Q: What does DFT-r2SCAN give for hexagonal AgMg$_{2}$La$_{6}$ [P$\bar{6}$2m]?
A: The volume is 32.3 Å³ per atom.

Q: What does DFT-PBEsol give for orthorhombic CdCs$_{6}$C$_{48}$ [Cmmm] (wavelength: 633, thickness: 10)?
A: The least plasma energy over polarisations is 1.31 eV, the ratio of the second-greatest to the greatest of the three principal plasma energies is 0.95, the width of the clear window above the lowest plasmon is 0.51 eV, the reflectance at 633 nm is 46 %, the plasmonic quality −ε1/ε2 at 633 nm is 0.00 and the lightness L* is 45.

Q: What does DFT-r2SCAN give for RbKO [P4/nmm]?
A: The magnetic moment is 0.00 μB per atom.

Q: What does DFT-r2SCAN give for cubic Al$_{20}$W$_{2}$Th [Fd$\bar{3}$m]?
A: The formation energy is -0.15 eV per atom.

Q: What does DFT-HSE06 give for monoclinic HgMgPO$_{4}$ [C2/c]?
A: The calculated band gap is 4.05 eV.

In experiments on SnMgCu2Se4 (I-42m), the density is 5.197 g/cm³ (tetragonal, polycrystal, calculated from X-ray cell).
Task: estimate the r2SCAN+rVV10 result for tetragonal SnMgCu$_{2}$Se$_{4}$ [I$\bar{4}$2m].
Answer: density 5.13 g/cm³, energy above competing phases 29 meV/atom and cohesive energy 3.65 eV/atom

Q: What does DFT-r2SCAN give for RbNaMg2F6 [P4mm]?
A: The magnetic moment is 0.00 μB per atom.

Q: What does r2SCAN+rVV10 give for orthorhombic HfS$_{2}$ [Pca2$_{1}$]?
A: The volume is 19.6 Å³ per atom.